Calculated properties

[SevenNet-l3i5 (machine-learned potential)] KInH2O2 (space group Pm) (remark: doubtful: it relaxed to a cell whose proportions differ from the given one's by over 8%): volume = 14.6 Å³ per atom
[TPSS] Ti2PtPdSi4 (space group Pm): volume = 15.3 Å³ per atom